orthorhombic InGaN2(100) [wurtzite (11-20)] on a tetragonal BaCu2O2(001) substrate, coincidence cell 2
functional: r2SCAN+rVV10 with HSE06 band edges
VBO (film − the substrate): 0.338 eV
CBO (film − the substrate): -0.652 eV

cubic CaO(100) on a rhombohedral BaGeF6(11-20) substrate
functional: r2SCAN+rVV10 with HSE06 band edges
VBO (film − the substrate): 4.52 eV
CBO (film − the substrate): 1.28 eV